First-principles data

BNOSr (P2₁/c), (102̄) facet, O-terminated, with B beneath, from the bulk band edges; hybrid DFT (HSE06); electron affinity 0.6 eV
Pr6N3S4Br (Pnma), (102) surface, ending in S over 2 Pr, from the bulk band edges; hybrid DFT (HSE06) (remark: 4f levels left out); electron affinity 2.8 eV
arsenopyrite-type RuSSb, (001) facet, Sb-terminated, with S beneath, from the bulk band edges; hybrid DFT (HSE06); electron affinity 3.6 eV
H₂O₅Sr₃V₂ (Immm), (103) facet, H-terminated, with Sr and VO beneath, from the bulk band edges; DFT (r2SCAN); electron affinity 2.7 eV
Al₂CaS₂Se₂ (Cccm), (011) facet, SeS-terminated, with Al beneath, from the bulk band edges; hybrid DFT (HSE06); electron affinity 2.8 eV
β-B₃Si, (011) facet, terminated by 2 B, with B3Si beneath, from the bulk band edges; DFT (r2SCAN); electron affinity 4.7 eV
As₄BeGe₂Zn (I4̄), (001) facet, terminated by a half-occupied layer of As, with BeGe beneath, from the bulk band edges; DFT (r2SCAN); electron affinity 4.4 eV
BiScV2O8 (P-3m1), (11-20) surface, ending in 2 O over BiScV2O4, from the bulk band edges; DFT (r2SCAN); electron affinity 5.1 eV
weberite CrF₇Na₂Ni, (110) facet, terminated by a half-occupied layer of F, with F and 2 F beneath, from the bulk band edges; hybrid DFT (HSE06); electron affinity 2.8 eV
CsCuS4 (P212121), (010) surface, ending in S over S (out of CsS), Cs (out of CsS) and CuS, from the bulk band edges; hybrid DFT (HSE06); electron affinity 2.8 eV
CaFe₃O₁₃P₃ (P2₁/m), (001) facet, O-terminated, with O and P beneath, from the bulk band edges; r2SCAN+U; electron affinity 6.0 eV
ordered Mg₀.₁₂₅Zn₀.₈₇₅O (Cm), (001) facet, Zn₂O₂-terminated, with Zn₂O₂ and Zn₂O₂ beneath, from the bulk band edges; DFT (r2SCAN); electron affinity 4.8 eV